DFT (r2SCAN) predicts that Li2PbGeS4 (I-4, #82) (remark: doubtful: it includes the strain energy of another functional's geometry) has an enthalpy of formation of -0.87 eV atom⁻¹.